DFT results

According to DFT-PBEsol, MoRhNi2 (P3m1) has a ρ_0λ within the basal plane of 5.961 10⁻¹⁶ Ω m² and an out-of-plane (c-axis) ρλ product of 11.25 10⁻¹⁶ Ω m².
According to DFT-PBEsol, B2AsSb (P3m1) has an arithmetic mean of the Voigt and Reuss shear moduli of 102.4 GPa, a polycrystalline Young's modulus (Hill) of 239.0 GPa, an elastic stiffness c11 of 267.6 GPa, an elastic stiffness c12 of 52.54 GPa and an elastic stiffness c13 of 29.72 GPa.
At the DFT-PBEsol level, InAlSc4N6 (C2/m) (uniaxially strained by +1% along [010]) shows a longest N–neighbour distance in the first coordination sphere of 2.389 angstrom and a mean lateral strain ε_lat of -0.206 %.
According to HSE06@PBE, hexagonal BN (biaxially strained by +2% in the (0001) plane) has a computed E_g of 4.6 eV. When unstrained BN (hexagonal, P63/mmc) is measured, the band gap is 6.4 eV (approximate).
According to PBE+rVV10L, VRuO3 (R3c) (remark: not the ground state) has a net spin moment of 0.0 μ_B/atom.
At the HSEsol level, TaNbSb2 (P1) (P1 order with 69% unlike pairs) (remark: doubtful: it includes the strain energy of another functional's geometry) shows a total energy with respect to the Imm2-ordered phase of 1.222 meV atom⁻¹.
According to EAM (force field), Ag (Fm-3m) has an arithmetic mean of the Voigt and Reuss shear moduli of 29.86 GPa, a polycrystalline Young's modulus (Hill) of 81.77 GPa, an elastic stiffness c11 of 124.8 GPa, an elastic stiffness c12 of 93.82 GPa and an elastic stiffness c44 of 46.28 GPa. In experiments on it, the shear modulus is 28 GPa (fcc), the Young's modulus is 83 GPa (fcc), the C11 is 124 GPa (single crystal, 300 K), the C12 is 93.4 GPa (A1, single crystal, 298 K, adiabatic) and the C44 is 46.1 GPa (A1, single crystal, 298 K, adiabatic).
At the DFT-HSE06 level, Mo2WSi6 (C222) (uniaxially strained by -1.5% along [010]) shows a computed direct gap E_g,dir of 1.095 eV.
At the DFT-PBEsol level, GeSi7 (Pm) (uniaxially strained by -2.4% along [001]) shows a volume per atom of 20 Å^3/atom.
At the DFT-r2SCAN level, Li2TlVO4 (P2/c) shows a maximum site-projected spin moment of 1.600 μB.
According to DFT-PBEsol, GaSc3As4 (P3m1) (lattice fixed to that of In3GaAs4) has a mean nearest-neighbour distance of 2.562 angstrom and a ⟨d⟩ from the Sc site to its 4 NNs of 2.609 angstrom.
According to DFT-r2SCAN, Cd4S3Te (P3m1) has a volume per atom of 28 Å^3/atom.
At the PBE+D3 level, SnGeO4 (Cmmm) (+2.4% strain along [010], no Poisson relaxation) (remark: without LO-TO splitting) shows a highest Γ-point phonon frequency of 713 1/cm.
According to AM05, Ag3Li (I4/mmm) has a volume per atom of 16 Å^3/atom.
At the DFT-PBE level, GaInNAs (R3m) shows a formation energy of 0.2 eV per atom.
According to DFT-r2SCAN, RbC8 (Fddd) (-0.75% uniaxial strain along [010]) (remark: doubtful) has a near-Fermi-level density of states (DOS, window half-width ≈ 0.4 eV) of 0.175 states/eV per atom.
According to PET-OMat-S+D3(BJ) (machine-learned potential), GeSSe (P3m1) has a volume per atom of 21 Å^3/atom.
According to PBEsol+SOC, Sn5Ge2Si3 (R3m) (remark: doubtful: it includes the strain energy of another functional's geometry) has a formation energy of 0.1 eV per atom.
According to DFT-PBEsol, a 2D form of SbAlSe2Te (lattice fixed to that of SbScSe2Te) has a mean nearest-neighbour distance of 2.738 angstrom, a thickness d from the bottommost to the topmost atom of 6.419 angstrom and a ⟨d⟩ from the Al site to its 6 NNs of 2.738 angstrom.
At the PET-OMAD-S (machine-learned potential) level, AlInAsSb (R3m) (-3.6% biaxial strain in (0001), no Poisson relaxation) shows a lowest ω_opt(Γ) (< 0 if imaginary) of 35.06 1/cm.
At the DFT-PBEsol level, AuAgIn8 (C222) shows a volume per atom of 25 Å^3/atom.
At the DFT-PBEsol level, WNb (Pm-3m) shows a volume per atom of 16 Å^3/atom.
According to MACE-MPA-0 (machine-learned potential), Zr2Hf2C3N (R3m) (uniaxially strained by +1.5% along [0001]) has a total energy per atom referenced to zero strain of 3.864 meV atom⁻¹ and a uniaxial stress (tension positive) of 6.492 GPa.
According to GW (G0W0 from LDA), AlGaInP3 (P3m1) has a computed direct gap E_g,dir of 1.624 eV.